Calculated properties

With r2SCAN with half a core hole, we obtain for an O atom (neighbours Ga at 1.86 Å (which has 4 O), Ga at 1.89 Å (4 O), In at 2.17 Å (4 O); 2.4 Å from the defect) at an O vacancy (charge 0; the missing O was bonded to 2 In and 1 Ga; nearest metals In at 1.4 Å, In at 2.3 Å, Ga at 2.4 Å, In at 3.1 Å and Zn at 3.2 Å) in a-InGaZnO4 obtained at a quenching rate of 3 K ps⁻¹ (1 eV broadening, energies calibrated against the measured ZnO peak) (remark: not checked against measurements; a learned potential made the glass) an oxygen K-edge photoabsorption cross section at peak 1 of 3 of 1.12 Mb, a cross section at the 2nd of 3 maxima in the O K-edge NEXAFS of 1.10 Mb and an oxygen K-edge X-ray absorption cross section at peak 3 of 3 of 0.48 Mb.
Calculations on an O atom (neighbours Ga at 1.81 Å (which has 4 O), Zn at 1.87 Å (4 O), Zn at 2.07 Å (5 O); 2.63 Å from the defect) at an O vacancy (charge +2; the missing O was bonded to 2 Ga and 2 Zn; nearest metals Ga at 2.2 Å, Zn at 2.4 Å, Zn at 2.5 Å, Ga at 2.6 Å and Ga at 3.2 Å) in a-GaZnO (Ga:Zn = 1:1) (1 eV broadening, energies calibrated against the measured ZnO peak) with r2SCAN with half a core hole (remark: not checked against measurements; a learned potential made the glass) yield an oxygen K-edge photoabsorption cross section at peak 1 of 3 of 1.12 Mb, a cross section at the 2nd of 3 maxima in the O K-edge NEXAFS of 0.61 Mb and an oxygen K-edge X-ray absorption cross section at peak 3 of 3 of 0.49 Mb.
Calculations on an O atom (neighbours Ga at 1.85 Å (which has 4 O), Zn at 1.97 Å (4 O), Ga at 2.09 Å (5 O), In at 2.21 Å (5 O)) in amorphous phase of In-Ga-Zn-O with 1:4:1 cation stoichiometry (defect-free quenched configuration #5, spectral broadening 1 eV, measured ZnO peak used as the energy calibration standard) with r2SCAN with half a core hole (remark: not checked against measurements; a learned potential made the glass) yield an oxygen K-edge photoabsorption cross section at peak 1 of 2 of 1.27 Mb and a cross section at the 2nd of 2 maxima in the O K-edge NEXAFS of 0.90 Mb.
With LAK with a full core hole on r2SCAN geometries, we obtain for an O atom (neighbours Ga at 1.85 Å (which has 4 O), Ga at 1.86 Å (4 O), Zn at 1.99 Å (4 O)) in amorphous Ga-Zn oxide (Ga:Zn = 2:1) (defect-free, quenched sample 8, 1 eV broadening, energy scale calibrated to ZnO's measured peak) (remark: not checked against measurements; a learned potential made the glass) an oxygen K-edge photoabsorption cross section at peak 1 of 2 of 1.24 Mb and a cross section at the 2nd of 2 maxima in the O K-edge NEXAFS of 0.59 Mb.